DFT results

Calculations on Hf3N2S (space group P-6m2) with GGA-PBEsol yield an electron-phonon resistivity at 300 K of 26.8 μΩ·cm.